DFT results

cubic SrTiO3 in Pm-3m, Cd on Sr's site, with the pure elements as reservoirs by HSE06 (remark: not checked against measurements) -> defect formation energy with EF halfway between the VBM and CBM 5.16 eV, lowest-formation-energy charge state at midgap 0.00 e, formation energy at the VBM for charge state +2 3.62 eV, formation energy at the VBM for charge state 0 5.16 eV
wurtzite aluminum nitride in P6_3mc, nickel replacing aluminum (NiAl), charge -1, spin 1, about Cs symmetry, nucleus: Al with 4 N at 1.89 to 1.90 Å, 4.95 Å from the atom with the most spin by PBEsol on HSE06 geometries (remark: the isotropic part lacks core polarization) -> a_iso(²⁷Al) 2.37 MHz, ²⁷Al anisotropic hyperfine constant b (A∥ = a + 2b) 0.39 MHz
the gas-phase dissociative ionization e⁻ + Ru(NH2)(hfac)(CO)2 → Ru(hfac)(CO)2 + NH2⁺ + 2 e⁻, hfac: hexafluoroacetylacetonato by B2GP-PLYP-D3(BJ)//ωB97X-D3(BJ) (remark: not checked against measurements) -> thermodynamic threshold (T = 0 K) 13.32 eV
one V atom on a free-standing trigonal-prismatic (1H) MoSe2 monolayer with two adjacent Se top-bottom pairs missing, as-landed position, N_sheet = 77 with PBC by r2SCAN+rVV10 -> E_HOMO − E_vac (atom side) -5.19 eV, ε_LUMO relative to E_vac on the atom's side -4.73 eV
α-Al2O3 in R-3c, Ge on Al's site next to Hf on Al's site, in its lowest form at each charge by HSE06 (remark: not checked against measurements) -> variation in defect formation energy with Fermi level at the top of the valence band, charge state -2, isotropic volume change of -1.5% 701 meV, variation in defect formation energy with Fermi level at the top of the valence band, charge state -2, isotropic volume change of +1.5% -692 meV, ΔE_form (-2% biaxial strain, (001) plane, q = -2, EF at VBM) 1870 meV, ΔE_form (+2% biaxial strain, (001) plane, q = -2, EF at VBM) -2221 meV, ΔE^f (q = -2, EF = Ev, σ ∥ [100], ε = -1%) 316 meV, ΔE^f (q = -2, EF = Ev, σ ∥ [100], ε = +1%) -400 meV
alpha-quartz silica in P3_221, zirconium replacing silicon next to an oxygen self-interstitial (Zr_Si–O_i), total magnetic moment 1 μB for q = -1 and 0 μB for q = -2, metastable configuration at q = -2 by DD-r2SCAN (remark: the carrier changes its orbital on the way; one vibration describes it poorly; other motions may carry the capture; such barriers missed their lab check, and real ones can be far lower) -> Marcus barrier height for electron trapping at the defect with charge -1 0.37 eV
atomic F adsorbed on Al/Cu-terminated η2-CuAl(001) (axes b < c < a) by rev-vdW-DF2 (remark: this method missed its lab check on binding energies) -> ΔG_ads (harmonic approximation, 200 °C, 10 Pa) -4.82 eV, ΔG_ads (harmonic approximation, 300 °C, 10 Pa) -4.62 eV, ΔG_ads (harmonic approximation, 400 °C, 10 Pa) -4.41 eV
wurtzite gallium nitride, phosphorus replacing nitrogen next to phosphorus replacing nitrogen (PN–PN), charge +1, spin 1/2, about Cs symmetry, nucleus: Ga with 3 N at 1.92 Å and 1 P at 2.29 Å, 2.29 Å from the atom with the most spin, mean of 2 alike by DD-PBE0 on HSE06 geometries (remark: this charge is never the stable one; the isotropic part lacks core polarization) -> gallium-69 contact hyperfine constant 44.3 MHz, anisotropic part (A∥ − a_iso)/2 of the ⁶⁹Ga hyperfine interaction 23.1 MHz
h-BN in P63/mmc, Be on B's site, net spin 1 μB at charge 0 and 0 μB at charge -1 by HSE06 (remark: such energies were too low in their lab check) -> vertical optical emission energy, conduction band to defect, charge 0 before capture 4.49 eV, vertical optical transition energy for hole ionization at q = 0 1.06 eV
amorphous InGaZnO4 with a low mass density of 4.75 g cm⁻³, O atom (bonded to 2 In and 1 Zn; 3.19 Å from the defect) at interstitial H (charge -1; as a hydroxyl; nearest metals Zn at 2.6 Å, Zn at 2.7 Å, In at 3.0 Å, Ga at 3.5 Å and In at 3.8 Å) by r²SCAN (remark: not checked against measurements; a learned potential made the glass; the structure isn't a minimum in HSE06; metals trap two of the electrons, and in HSE06 such forms are almost never as stable as charge +1; includes a lasting rearrangement of the glass; without the cell's charged background, about 0.2 eV higher per unit of positive charge; with the core hole its sign may differ) -> O 1s binding energy shift in the initial-state approximation, relative to the O mean in the pristine film -0.17 eV, initial-state contribution to the O 1s binding energy shift, referenced to the same atom with no defect present 0.21 eV
the aqueous cleavage of the Ge-Si bond of Ge(SiH3)(OH)F-SiH3 (a cluster model of SiGe) by F⁻, 3 further explicit waters, etchant at 1 mol/L, associative path by ωB97M-V/SMD//B3LYP-D4 (remark: this method missed its lab check; B3LYP-D4 and ωB97M-V disagree, so the saddle may be misplaced; ωB97M-V's barriers for Ge and SiGe are far above those from measured etch rates) -> contribution of the gas-phase electronic energy to Δ‡G at T = 25 °C -21.4 kJ mol⁻¹, continuum solvation component of the Gibbs free energy barrier at 25 °C 85.4 kJ mol⁻¹, ZPE contribution to ΔG‡ at 25 °C 5.3 kJ mol⁻¹, thermal enthalpy term ΔH‡_therm of the Gibbs energy of activation at 25 °C -0.8 kJ mol⁻¹, contribution of the entropy of activation to ΔG‡ at 25 °C (−TΔS‡) 58.2 kJ mol⁻¹
hydroxylated hexagonal La2O3(0001), with 10.0 OH per nm², surface O atom (bonded to O and 5 La; 3.4 Å below the adsorbate-free surface's top heavy atom) beside reacted Cl2 (split into 2 × Cl (on La)), coverage 0.83 per nm² by HSE06 ΔSCF on r2SCAN+rVV10 geometries (remark: its lab check passed, but had no case like this; one of several forms of this termination; the surface is metastable, as it has a lower form; the substrate's O line converged slowly; other products may be lower; a little less sure, as it converged slowly) -> ΔEB(O 1s) relative to the substrate line 2.95 eV
o-phase Hf0.5Zr0.5O2 MIM stack with TiN(111) as both electrodes, Zr atom (bonded to 4 O at 2.08 to 2.35 Å and 1 Ti at 3.72 Å; 1.9 Å from the defect's centre; 2.8 Å into the orthorhombic Hf0.5Zr0.5O2 from the electrode's outer plane that the polarization points towards) at an O vacancy (4.4 Å into the orthorhombic Hf0.5Zr0.5O2 from the electrode's outer plane that the polarization points towards) in a stack by PBEsol ΔSCF on r2SCAN geometries (remark: atoms' shifts narrowly missed their lab check; one small model of the interface; the stack's own moments are left out; without the defect, a final state screened by an electron from the metal, up to 1 eV under the poorly screened one; a final state screened by an electron from the metal, up to 1 eV under the poorly screened one) -> ΔEB(Zr 3d) relative to the same atom in the defect-free system -0.41 eV, initial-state term of ΔEB(Zr 3d) relative to the same atom in the defect-free model -0.62 eV, Zr 3d ΔBE, final-state part (with defect minus without, same atom) 0.21 eV
trinickel silicide in Pm-3m, gold interstitial defect (Au_i) by r²SCAN (remark: not checked against measurements; it pushes an atom of Ni off its site) -> heat of solution of Au from bulk gold 4.89 eV
(111) face of bare silver, ordered monolayer of the carboxylic acid C7H6O2 (R-COOH → RCOO* + ½ H2, R = phenyl) by optB88-vdW on rev-vdW-DF2 geometries (remark: not checked against measurements; a small difference, which magnifies errors) -> incremental reaction energy per added molecule (3.47 → 3.97 nm⁻², negative if exothermic) -1.6 eV, incremental reaction energy per added molecule (3.97 → 4.63 nm⁻², negative if exothermic) -1.6 eV
amorphous In-Ga mixed oxide with a molar In-to-Ga ratio of 1:2, O atom (bonded to 2 In and 2 Ga at 1.92 to 2.34 Å), undefected host, quenched structure no. 5 by r2SCAN with semicore states (remark: such values missed their lab check; a learned potential made the glass) -> electric quadrupole coupling constant C_Q of the O-17 nucleus 4.60 MHz